Simulation summary

[r2SCAN with semicore states] amorphous 3:2:1 indium-gallium-zinc oxide, O atom (bonded to 2 In and 1 Ga at 1.81 to 2.15 Å) (the higher in coupling of 2 such), quenched structure 1, no defects (remark: such values missed their lab check; a learned potential made the glass): quadrupole coupling C_Q of ¹⁷O = 4.83 MHz
[HSE06 on r2SCAN geometries] amorphous indium-zinc oxide (2:1 In:Zn), O atom (bonded to 1 In and 3 Zn; 3.28 Å from the defect) at an O vacancy (charge 0; the missing O was bonded to 2 In and 2 Zn; nearest metals In at 1.7 Å, Zn at 2.2 Å, In at 2.4 Å, Zn at 2.6 Å and Zn at 3.3 Å) (remark: such values missed their lab check; a learned potential made the glass): quadrupole coupling C_Q of ¹⁷O = -2.79 MHz
[r2SCAN] amorphous 3:1:1 indium-gallium-zinc oxide, O atom (bonded to 1 In, 1 Ga and 1 Zn; 3.30 Å from the defect) at an O vacancy (charge 0; the missing O was bonded to 2 In and 2 Zn; nearest metals In at 1.8 Å, Zn at 2.0 Å, Zn at 2.1 Å, In at 2.4 Å and Zn at 3.2 Å) (remark: such values missed their lab check; a learned potential made the glass): quadrupole coupling C_Q of ¹⁷O = -3.34 MHz, field-gradient asymmetry η = 0.80
[HSE06 on r2SCAN geometries] amorphous Ga2O3, O atom (bonded to 3 Ga; 3.12 Å from the defect) at an O vacancy holding one H (charge -1; as H on metal; the missing O was bonded to 4 Ga; nearest metals Ga at 1.9 Å, Ga at 2.1 Å, Ga at 2.2 Å, Ga at 2.3 Å and Ga at 3.2 Å) (remark: such values missed their lab check; a learned potential made the glass; metals trap two of the electrons, and in HSE06 such forms are almost never as stable as charge +1): quadrupole coupling C_Q of ¹⁷O = 5.59 MHz
[r2SCAN] amorphous indium-gallium oxide (1:1 In:Ga), O atom (bonded to 3 In and 1 Ga; 3.34 Å from the defect) at interstitial H (charge +1; as a hydroxyl; nearest metals Ga at 2.5 Å, Ga at 2.6 Å, In at 2.7 Å, In at 3.0 Å and In at 3.0 Å) (remark: such values missed their lab check; a learned potential made the glass): quadrupole coupling C_Q of ¹⁷O = 2.61 MHz, field-gradient asymmetry η = 0.77
[HSE06 on r2SCAN geometries] amorphous 4:1:1 indium-gallium-zinc oxide, O atom (bonded to 1 In, 1 Ga and 2 Zn; to 1 In, 1 Ga and 1 Zn without the defect; 3.20 Å from the defect) at an O vacancy holding two H (charge +2; as one H on metal and a hydroxyl; the missing O was bonded to 3 In and 1 Ga; nearest metals In at 2.2 Å, In at 2.2 Å, In at 2.3 Å, Ga at 2.4 Å and In at 3.1 Å) (remark: such values missed their lab check; a learned potential made the glass): quadrupole coupling C_Q of ¹⁷O = -2.35 MHz
[r2SCAN] amorphous 5:1:6 indium-gallium-zinc oxide, O atom (bonded to 1 Ga and 2 Zn; 3.28 Å from the defect) at an O vacancy (charge 0; the missing O was bonded to 3 In and 1 Zn; nearest metals In at 1.5 Å, Zn at 1.8 Å, In at 2.3 Å, In at 2.9 Å and Zn at 3.3 Å) (remark: such values missed their lab check; a learned potential made the glass; the sign means little, as η is near 1): quadrupole coupling C_Q of ¹⁷O = -4.24 MHz, field-gradient asymmetry η = 0.99
[HSE06 on r2SCAN geometries] amorphous In-Ga-Zn oxide (In:Ga:Zn = 1:3:2), O atom (bonded to 2 Ga and 1 Zn at 1.83 to 2.06 Å), defect-free, quenched sample 4 (remark: such values missed their lab check; a learned potential made the glass): quadrupole coupling C_Q of ¹⁷O = 5.59 MHz
[r2SCAN] amorphous InGaZnO4 cooled from the melt at 3 K/ps, O atom (bonded to 3 In and 1 Zn at 1.98 to 2.19 Å), quenched structure 7, no defects (remark: such values missed their lab check; a learned potential made the glass): quadrupole coupling C_Q of ¹⁷O = 1.23 MHz, field-gradient asymmetry η = 0.21
[LAK on r2SCAN geometries] amorphous indium-gallium oxide (1:2 In:Ga), O atom (bonded to 1 In and 2 Ga at 1.86 to 2.10 Å), quenched structure 1, no defects (remark: such values missed their lab check; a learned potential made the glass): quadrupole coupling C_Q of ¹⁷O = 5.93 MHz
[LAK on r2SCAN geometries] amorphous indium-gallium oxide (1:5 In:Ga), O atom (neighbours Ga at 1.79 Å (which has 4 O), Ga at 1.82 Å (4 O); 3.7 Å from the defect) at an O vacancy (charge +2; the missing O was bonded to 4 Ga; nearest metals Ga at 2.2 Å, Ga at 2.2 Å, Ga at 2.5 Å, Ga at 2.7 Å and Ga at 3.5 Å) (remark: such values missed their lab check; a learned potential made the glass): quadrupole coupling C_Q of ¹⁷O = 4.41 MHz, field-gradient asymmetry η = 0.83
[LAK on r2SCAN geometries] amorphous In-Ga-Zn oxide (In:Ga:Zn = 1:2:1), O atom (bonded to 2 In and 1 Ga; 2.89 Å from the defect) at an O vacancy holding one H (charge -1; as H on metal; the missing O was bonded to 2 In and 1 Ga; nearest metals Ga at 1.6 Å, In at 1.9 Å, In at 2.3 Å, In at 3.2 Å and Zn at 3.3 Å) (remark: such values missed their lab check; a learned potential made the glass; metals trap two of the electrons, and in HSE06 such forms are almost never as stable as charge +1): quadrupole coupling C_Q of ¹⁷O = 4.92 MHz
[r2SCAN] amorphous 1:4:1 indium-gallium-zinc oxide, O atom (bonded to 3 Ga; 3.27 Å from the defect) at an O vacancy holding one H (charge -1; as H on metal; the missing O was bonded to 1 In and 2 Ga; nearest metals Ga at 1.7 Å, In at 1.8 Å, Ga at 2.3 Å, Ga at 3.2 Å and Ga at 3.3 Å) (remark: such values missed their lab check; a learned potential made the glass; metals trap two of the electrons, and in HSE06 such forms are almost never as stable as charge +1): quadrupole coupling C_Q of ¹⁷O = 4.60 MHz, field-gradient asymmetry η = 0.48
[r2SCAN] amorphous Ga-Zn oxide (Ga:Zn = 1:2), O atom (bonded to 2 Ga and 1 Zn; 3.54 Å from the defect) at interstitial H (charge -1; as a hydroxyl; nearest metals Ga at 2.3 Å, Zn at 2.4 Å, Ga at 2.7 Å, Ga at 2.8 Å and Zn at 2.9 Å) (remark: such values missed their lab check; a learned potential made the glass; metals trap two of the electrons, and in HSE06 such forms are almost never as stable as charge +1): quadrupole coupling C_Q of ¹⁷O = 5.46 MHz, field-gradient asymmetry η = 0.36
[r2SCAN] amorphous 2:3:1 indium-gallium-zinc oxide, O atom (bonded to 1 In and 2 Ga; 2.70 Å from the defect) at an O vacancy holding one H (charge +1; as H on metal; the missing O was bonded to 2 In and 1 Ga; nearest metals Ga at 1.7 Å, In at 2.1 Å, In at 3.3 Å, In at 3.5 Å and Ga at 3.6 Å) (remark: such values missed their lab check; a learned potential made the glass): quadrupole coupling C_Q of ¹⁷O = 3.06 MHz, field-gradient asymmetry η = 0.54
[r2SCAN] amorphous 2:1:3 indium-gallium-zinc oxide, O atom (bonded to 2 Ga and 2 Zn; 2.45 Å from the defect) at interstitial H (charge -1; as a hydroxyl; nearest metals Ga at 2.4 Å, Zn at 2.5 Å, Zn at 2.5 Å, In at 2.5 Å and Zn at 2.6 Å) (remark: such values missed their lab check; a learned potential made the glass; it may ionize in a larger cell; metals trap two of the electrons, and in HSE06 such forms are almost never as stable as charge +1; includes a lasting rearrangement of the glass): quadrupole coupling C_Q of ¹⁷O = -2.53 MHz, field-gradient asymmetry η = 0.65
[HSE06 on r2SCAN geometries] amorphous 5:1:3 indium-gallium-zinc oxide, O atom (bonded to 2 In and 2 Zn; 2.97 Å from the defect) at an O vacancy (charge +2; the missing O was bonded to 3 In; nearest metals In at 2.3 Å, In at 2.6 Å, In at 2.6 Å, Zn at 2.9 Å and In at 2.9 Å) (remark: such values missed their lab check; a learned potential made the glass; the sign means little, as η is near 1): quadrupole coupling C_Q of ¹⁷O = 1.72 MHz
[LAK on r2SCAN geometries] amorphous 4:2:3 indium-gallium-zinc oxide, O atom (bonded to 1 In, 1 Ga and 2 Zn at 1.88 to 2.34 Å), quenched structure 3, no defects (remark: such values missed their lab check; a learned potential made the glass): quadrupole coupling C_Q of ¹⁷O = -1.22 MHz
[LAK on r2SCAN geometries] amorphous 2:1:1 indium-gallium-zinc oxide, O atom (bonded to 1 In, 2 Ga and 1 Zn at 1.90 to 2.27 Å), quenched structure 7, no defects (remark: such values missed their lab check; a learned potential made the glass): quadrupole coupling C_Q of ¹⁷O = 4.06 MHz
[r2SCAN] amorphous 1:1:2 indium-gallium-zinc oxide, O atom (bonded to 1 In, 1 Ga and 1 Zn; 2.28 Å from the defect) at interstitial H (charge -1; as a hydroxyl; nearest metals Zn at 2.5 Å, In at 2.6 Å, Zn at 2.6 Å, Zn at 2.9 Å and Zn at 3.0 Å) (remark: such values missed their lab check; a learned potential made the glass; it may ionize in a larger cell; metals trap two of the electrons, and in HSE06 such forms are almost never as stable as charge +1; includes a lasting rearrangement of the glass): quadrupole coupling C_Q of ¹⁷O = 4.94 MHz, field-gradient asymmetry η = 0.07
[r2SCAN] amorphous Ga-Zn oxide (Ga:Zn = 2:1), O atom (bonded to 2 Ga and 1 Zn; 3.03 Å from the defect) at interstitial H (charge -1; as a hydroxyl; nearest metals Zn at 2.6 Å, Zn at 2.6 Å, Zn at 2.6 Å, Zn at 2.7 Å and Zn at 2.7 Å) (remark: such values missed their lab check; a learned potential made the glass; metals trap two of the electrons, and in HSE06 such forms are almost never as stable as charge +1; includes a lasting rearrangement of the glass; the sign means little, as η is near 1): quadrupole coupling C_Q of ¹⁷O = 3.71 MHz, field-gradient asymmetry η = 0.93
[LAK on r2SCAN geometries] amorphous indium-zinc oxide (1:1 In:Zn), O atom (bonded to 4 In; 3.77 Å from the defect) at an O vacancy (charge +2; the missing O was bonded to 3 In and 1 Zn; nearest metals Zn at 2.1 Å, In at 2.4 Å, In at 2.6 Å, In at 2.7 Å and Zn at 2.8 Å) (remark: such values missed their lab check; a learned potential made the glass): quadrupole coupling C_Q of ¹⁷O = 1.84 MHz
[r2SCAN] amorphous gallium-zinc oxide (5:1 Ga:Zn), O atom (bonded to 3 Ga; 3.70 Å from the defect) at an O vacancy holding two H (charge 0; as two H on metals; the missing O was bonded to 2 Ga and 2 Zn; nearest metals Zn at 1.8 Å, Ga at 2.0 Å, Ga at 2.1 Å, Zn at 2.3 Å and Ga at 3.3 Å) (remark: such values missed their lab check; a learned potential made the glass; the sign means little, as η is near 1): quadrupole coupling C_Q of ¹⁷O = 5.73 MHz, field-gradient asymmetry η = 0.91
[LAK on r2SCAN geometries] amorphous 2:2:1 indium-gallium-zinc oxide, O atom (bonded to 2 Ga and 1 Zn; 2.37 Å from the defect) at interstitial H (charge +1; as a hydroxyl; nearest metals Ga at 2.5 Å, In at 2.7 Å, Ga at 2.8 Å, Zn at 2.8 Å and In at 2.9 Å) (remark: such values missed their lab check; a learned potential made the glass): quadrupole coupling C_Q of ¹⁷O = 4.69 MHz